Computed values

| Compound | System | Functional | Remark | Result |
|---|---|---|---|---|
| interstitial H in amorphous In-Mg oxide (In:Mg = 5:1) | Fermi level at the conduction band minimum, against ½H2 | HISS | a learned potential made the glass; not checked against measurements | σ<sub>Ef</sub> at the most stable site, over samples, q = +1 0.13 eV; inter-sample SD of ΔE<sub>f</sub> at the energetically preferred site in the -1 charge state (only the hydride included in the -1 state) 0.13 eV |
| an O vacancy in amorphous In-Zn oxide (In:Zn = 1:3) | Fermi level at the conduction band minimum, against ½O2 | DD-PBE0 | a learned potential made the glass; not checked against measurements | σ<sub>Ef</sub> at the most stable site, over samples, q = +2 0.31 eV |